Calculated properties

compound & space group & case & method & remark & result \\
\hline
zinc-blende GaP & F-43m & Mg on Ga's site next to S on P's site, charge 0, atom: Mg with 3 P at 2.45 Å and 1 S at 2.47 Å, part of the defect & r2SCAN ΔSCF & such values missed their lab check, which had only other elements; one k-point can split like atoms by about 0.3 eV; the frozen core may make Mg's shifts 10 to 20% too large & Mg 2p core-level shift with respect to Mg_Ga in the -1 charge state 0.79 eV; initial-state component of the Mg 2p XPS chemical shift, referenced to magnesium substituting for gallium in the -1 charge state 0.71 eV; Mg 2p XPS shift due to final-state effects (referenced to magnesium substituting for gallium in the -1 charge state) 0.08 eV \\
baddeleyite (ZrO2) & - & complex formed by a Cl-on-O substitution and a Mg-on-Zr substitution, charge +3, on the O site with 3 Zr at 2.05 to 2.16 Å, atom: Mg with 5 O at 1.94 to 2.18 Å and 1 Cl at 2.44 Å, part of the defect & r2SCAN ΔSCF & such values missed their lab check, which had only other elements; the frozen core may make Mg's shifts 10 to 20% too large & Mg 2p core-level shift with respect to Mg_Zr in the -2 charge state 0.96 eV; initial-state component of the Mg 2p XPS chemical shift, referenced to magnesium substituting for zirconium in the -2 charge state 1.10 eV; Mg 2p XPS shift due to final-state effects (referenced to magnesium substituting for zirconium in the -2 charge state) -0.14 eV \\